crystal	symmetry	system	theory	remark	result
Rh₂LiSi₂	P4/mbm	neutral v_Rh, 30-atom host supercell	DFT (LDA)	-	average DOS within approximately ±0.4 eV of the Fermi level 0.278 states/eV per atom
ordered Sn₀.₂₅Si₀.₆₂₅Ge₀.₁₂₅	P3m1	Al_Ge, 1-in-4 replacement	DFT-PBE	doubtful	average DOS within approximately ±0.4 eV of the Fermi level 0.104 states/eV per atom
Si₇C	P-43m	neutral Cuᵢ, 32-atom host supercell	SCAN	doubtful	average DOS within approximately ±0.4 eV of the Fermi level 0.127 states/eV per atom
NiWSi	Amm2	Au_Ni (next to 6 Si), x_Au = 25%	DFT-r2SCAN	-	average DOS within approximately ±0.4 eV of the Fermi level 0.579 states/eV per atom
Ta₅Sb₄	I4/m	-	DFT-PBEsol	-	average DOS within approximately ±0.4 eV of the Fermi level 0.387 states/eV per atom
ordered Li₃Cd₀.₅Zn₀.₅	R-3m	-	DFT-PBEsol	-	average DOS within approximately ±0.4 eV of the Fermi level 0.423 states/eV per atom
TaNbCo4	F-43m	-	MS2	-	average DOS within approximately ±0.4 eV of the Fermi level 0.929 states/eV per atom; spin polarization ratio near the Fermi energy 21.60 %; maximum atom-resolved spin moment 1.255 μ_B
ordered W₀.₂₅Mo₀.₇₅N	P-3m1	Bi_Mo (site 1 of 2), x_Bi = 16.7%	DFT-PBE	-	average DOS within approximately ±0.4 eV of the Fermi level 0.398 states/eV per atom
Ni₂Hf₃Si₃	Cmcm	-	DFT-PBEsol	-	average DOS within approximately ±0.4 eV of the Fermi level 0.484 states/eV per atom
LaSb₂As₃	Amm2	biaxially strained by +1.5% in the ordered crystal's own (10-10) plane	DFT (LDA)	-	average DOS within approximately ±0.4 eV of the Fermi level 0.430 states/eV per atom
Nb₂Ti₃N₅	I4/mmm	P_N (next to 6 Ti), x_P = 20%	DFT-r2SCAN	-	average DOS within approximately ±0.4 eV of the Fermi level 0.428 states/eV per atom
α-Ti	P6₃/mmc	Mg_Ti, x_Mg = 4.17%	DFT-r2SCAN	-	average DOS within approximately ±0.4 eV of the Fermi level 1.060 states/eV per atom
C54 TiGe₂	Fddd	Ta_Ti, x_Ta = 8.33%	DFT-PBEsol	-	average DOS within approximately ±0.4 eV of the Fermi level 0.362 states/eV per atom
Sn₄As₃	R-3m	Cd_Sn (3-fold site), 1-in-16 replacement	DFT-PBE	doubtful: the average over energy may be far from the value at the Fermi level itself, and can even change the other way	average DOS within approximately ±0.4 eV of the Fermi level 0.369 states/eV per atom
NiCo₃Si₈	Pm-3m	As_Si, 1-in-16 replacement	rSCAN	-	average DOS within approximately ±0.4 eV of the Fermi level 0.233 states/eV per atom
BaPd₂SbBi	Pmm2	Au_Pd (site 1 of 4), x_Au = 25%	DFT-PBE	-	average DOS within approximately ±0.4 eV of the Fermi level 0.466 states/eV per atom